1. Cr2W6V3 (#12), (110) surface, 12.7 Å film: r2SCAN surface energy σ 3.53 J/m2
2. Ru2MoNb3 (#123), (110) surface, 9.0 Å film: PET-OMat-S (machine-learned potential) surface energy σ 2.20 J/m2
3. GaAu (#62), (110) surface, 6.2 Å film: PBEsol surface energy σ 0.92 J/m2
4. HfSb2 (#58), (010) surface, 3.7 Å film: SG4 (remark: doubtful: it includes the strain energy of another functional's geometry) surface energy σ 1.01 J/m2
5. CuHfGe2 (#129), (100) surface, 9.4 Å film: vdW-DF-cx (remark: doubtful: it includes the strain energy of another functional's geometry) surface energy σ 2.06 J/m2
6. B2 FeSi, (110) surface, 13.5 Å film: HISS (remark: doubtful: it includes the strain energy of another functional's geometry) surface energy σ 2.36 J/m2
7. ordered Sn0.25Ge0.75S0.5Se0.5 (#160), (11-20) surface, 5.9 Å film: r2SCAN (remark: doubtful: it includes the strain energy of another functional's geometry) surface energy σ 0.29 J/m2
8. AuCo2Zr2 (#127), (101) surface, 10.3 Å film: HSE06 (remark: doubtful: it includes the strain energy of another functional's geometry) surface energy σ 1.95 J/m2
9. Sc6Au5Ga (Cmmm), (010) surface, 7.1 Å film: HSE06 (remark: doubtful: it includes the strain energy of another functional's geometry) surface energy σ 1.23 J/m2
10. Pt2RhB (#59), (100) surface, 5.6 Å film: HSE06 (remark: doubtful: it includes the strain energy of another functional's geometry) surface energy σ 1.89 J/m2
11. HgCu2GeS2Te2 (#42), (110) surface, 5.8 Å film: PBEsol surface energy σ 0.30 J/m2
12. Cr3V3Ge2 (#155), (10-10) surface, 5.6 Å film: r2SCAN (remark: doubtful) surface energy σ 2.17 J/m2
13. Bi2Sr3 (#164), (11-20) surface, 11.2 Å film: PBEsol surface energy σ 0.52 J/m2
14. SnPb2S3 (#71), (100) surface, 4.1 Å film: r2SCAN surface energy σ 0.16 J/m2
15. Rh3MnTi4 (#123), (110) surface, 10.5 Å film: r2SCAN surface energy σ 2.22 J/m2
16. Ni6GeTe2 (I4mm), (100) surface, 3.7 Å film: r2SCAN surface energy σ 1.22 J/m2
17. Sn2Rh (#140), (101) surface, 4.2 Å film: PBEsol surface energy σ 1.02 J/m2
18. CsIF (I4/mmm), (101) surface, 8.5 Å film: r2SCAN surface energy σ 0.14 J/m2
19. Co2Si (#62), (110) surface, 5.8 Å film: HSE06 (remark: doubtful: it includes the strain energy of another functional's geometry) surface energy σ 1.46 J/m2
20. Cu4Pt5 (#139), (100) surface, 8.1 Å film: HSE06 (remark: doubtful: it includes the strain energy of another functional's geometry) surface energy σ 1.70 J/m2
21. BaKSb (#216), (110) surface, 14.4 Å film: r2SCAN surface energy σ 0.37 J/m2
22. GaPtZr4 (#124), (101) surface, 8.4 Å film: PBEsol surface energy σ 1.87 J/m2
23. PtCa2O4 (#55), (100) surface, 11.4 Å film: r2SCAN surface energy σ 2.02 J/m2
24. Pd8PtAs2 (#12), (110) surface, 3.8 Å film: r²SCAN+SOC (remark: doubtful: it includes the strain energy of another functional's geometry) surface energy σ 1.33 J/m2
25. ordered Mg0.8Zn0.2Y (#123), (101) surface, 10.8 Å film: LDA (remark: doubtful: it includes the strain energy of another functional's geometry) surface energy σ 1.17 J/m2
26. Tl2CO3 (C2/m), (001) surface, 19.2 Å film: SevenNet-l3i5 (machine-learned potential) surface energy σ 0.08 J/m2
27. ZnRu4V3 (#166), (11-20) surface, 4.2 Å film: PET-OMat-S (machine-learned potential) surface energy σ 2.26 J/m2
28. AuPt2Sr4 (#166), (0001) surface, 8.5 Å film: LDA (remark: doubtful: it includes the strain energy of another functional's geometry) surface energy σ 0.54 J/m2
29. InCu2Hf (#225), (110) surface, 6.7 Å film: HSE06 (remark: doubtful: it includes the strain energy of another functional's geometry) surface energy σ 1.59 J/m2
30. ordered Ba0.5Sr0.5Te (#166), (11-20) surface, 9.6 Å film: r²SCAN+D3(BJ) surface energy σ 0.68 J/m2
31. CoCrAs2 (Pmn21), (100) surface, 10.4 Å film: MACE-MPA-0 (machine-learned potential) surface energy σ 1.16 J/m2
32. In3Pt2Y2 (#12), (100) surface, 9.5 Å film: PBEsol surface energy σ 1.24 J/m2